Simulation summary

CuInSe2(101) [I-42d] on top of MoSe2(0001) [P63/mmc] by r2SCAN+rVV10 → interface separation energy 0.23 J m-2, shortest nearest-neighbor distance across the interface 2.49 Å, potential step due to the interface dipole 0.23 eV
AlInAs2(100) [P-4m2] [zincblende (110)] on top of ZrO2(110) [Pca21] by r2SCAN+rVV10 → interface separation energy 1.24 J m-2, shortest nearest-neighbor distance across the interface 1.78 Å, potential step due to the interface dipole 1.94 eV
ZrO2(110) [Pca21] on top of CuCl(110) [F-43m] by r2SCAN+rVV10 → interface separation energy 1.10 J m-2, shortest nearest-neighbor distance across the interface 1.86 Å, potential step due to the interface dipole -0.98 eV
Lu(10-11) [P63/mmc] on top of NbRuSb(110) [F-43m] by r2SCAN+rVV10 (remark: this method failed a lab check: work of separation) → interface separation energy 3.27 J m-2
P-3m1 PtSe2(0001) on Fm-3m ThN(111) by r2SCAN+rVV10 → interface separation energy 2.95 J m-2, shortest nearest-neighbor distance across the interface 3.02 Å, contact potential difference V_CPD 1.24 eV
NaErS2(10-14) [R-3m] on top of AgCuS(010) [Cmcm] by r2SCAN+rVV10 → interface separation energy 0.49 J m-2, shortest nearest-neighbor distance across the interface 2.80 Å, potential step due to the interface dipole 0.27 eV
PtAl(100) [P213] on top of BN(110) [F-43m] by r2SCAN+rVV10 (remark: this method failed a lab check: work of separation) → interface separation energy 1.21 J m-2
ZrO2(101) [P42/nmc] on top of KAuO2(001) [Pmmm] by r2SCAN+rVV10 → interface separation energy 0.22 J m-2, shortest nearest-neighbor distance across the interface 2.93 Å, potential step due to the interface dipole 1.29 eV